Calculated properties

Within QSGW, antifluorite K2O is found to have a calculated energy gap of 5.64 eV. GaAlTe2 in Pna21 was studied in hybrid DFT (HSE06), where its calculated energy gap equals 1.50 eV.